r2SCAN+rVV10 run on substrate-free alpha-Al2O3 film (R-3c corundum) with (10-10) orientation and 12 layers of cations, indexing cell 4.8 Å × 4.8 Å × 13.0 Å, NH3 uptake of 2 per 62 Å² per side (remark: not checked against measurements) finished: surface stress along the cell's 4.75 Å edge (positive if tensile) = -0.46 N/m, surface stress perpendicular to the cell's 4.75 Å edge (positive if tensile) = 0.18 N/m, magnitude of the shear surface stress along the cell's 4.75 Å edge = 0.64 N/m